DFT results

Q: What does r2SCAN+rVV10 give for CaLaRu4Si4 [P4/mmm]?
A: The net magnetization is 0.00 μB per atom.

Task: estimate the r2SCAN+rVV10 result for AgNbO3 [R-3].
Answer: net magnetization 0.00 μB per atom

Task: estimate the r2SCAN result for Lu5YNiCu3 [P4mm].
Answer: electronic DOS g(E_F) 0.704 per eV per atom

Task: estimate the r2SCAN result for BiNbO4 [C2/c].
Answer: shear modulus 65.4 GPa and Young's modulus E 164 GPa

Q: What does r2SCAN+rVV10 give for ScGa2O3(OH)3 [Cm]?
A: The formation enthalpy is -2.08 eV per atom.

Task: estimate the rev-vdW-DF2 result for LiSbS2 [Fdd2].
Answer: net magnetization 0.00 μB per atom

Task: estimate the r2SCAN result for B2AsP [R3m].
Answer: formation enthalpy -0.28 eV per atom

Q: What does r2SCAN+rVV10 give for PtZnSn [F-43m]?
A: The spectral width of the hyperbolic region is 0.00 eV, the C* (CIE L*C*h) is 40, the lightness L* is 89, the color coordinate a* is -2, the CIELAB b* is 40 and the lowest plasma energy ħω_p over all polarisations is 8.18 eV.

Task: estimate the Boltzmann equation in PET-MAD (on a structure that the potential relaxed and DFT didn't) result for TiPtSi [F-43m] (temperature: 300).
Answer: cutoff MFP giving half of the total lattice thermal conductivity at 300 K by the BTE with a machine-learned force field 196.1 nm

Experimentally, HgBr2 (Cmc21) has a band gap of 3.5 eV (end member of Hg(Br,I)2 series).
Q: What does HSE06 give for HgBr2 [Cmc21]?
A: The computed bandgap is 3.19 eV.

Task: estimate the phonons alone in PBEsol, at 300 K result for LiCoGe [P4/nmm].
Answer: electron mean free path λ (300 K) 12.2 nm

Q: What does PBEsol, harmonic give for YAlGe [Cmcm] (element: Ge)?
A: The minimum PBEsol ω_opt at Γ (< 0 if imaginary) is 96 cm⁻¹, the ω_max(Γ) (PBEsol, no NAC) is 313 cm⁻¹, the lowest phonon frequency at cell-doubling q-points (PBEsol, negative if imaginary) is 76 cm⁻¹, the most negative imaginary-mode wavenumber calculated with the PBEsol functional (0 if none) is 0 cm⁻¹, the maximum phonon frequency (PBEsol) is 314 cm⁻¹ and the centroid of the PBEsol phonon density of states is 178 cm⁻¹.

Q: What does r2SCAN give for Na2CuAlSb2 [P-4m2]?
A: The formation enthalpy is -0.36 eV per atom.

Task: estimate the HSE06 result for AgGaSiTe4 [I-4].
Answer: computed minimum direct band gap 2.25 eV

Task: estimate the r2SCAN result for MgAlB4 [P6/mmm].
Answer: spectral width of the hyperbolic region 0.16 eV, C* (CIE L*C*h) 8, lightness L* 72, color coordinate a* -6, CIELAB b* 5 and lowest plasma energy ħω_p over all polarisations 5.47 eV

Task: estimate the r2SCAN with independent particles and HSE06's gap, at long wavelengths result for BaNb6O16 [Amm2].
Answer: independent-particle birefringence Δn in the long-wavelength limit 0.288 and independent-particle refractive index in the long-wavelength limit 2.30